Calculated properties

- Au5Si2Bi2 in P-1: DFT (r2SCAN) Au 5d contribution to N(E_F) in states per eV per Au atom 0.079, Si 3p contribution to N(E_F) in states per eV per Si atom 0.40, Bi 6s contribution to N(E_F) in states per eV per Bi atom 0.019, Bi 6p contribution to N(E_F) in states per eV per Bi atom 0.42
- Ba3Sn5 in Fdd2: DFT (r2SCAN) Ba 5d contribution to N(E_F) in states per eV per Ba atom 0.28, Sn 5s contribution to N(E_F) in states per eV per Sn atom 0.010, Sn 5p contribution to N(E_F) in states per eV per Sn atom 0.30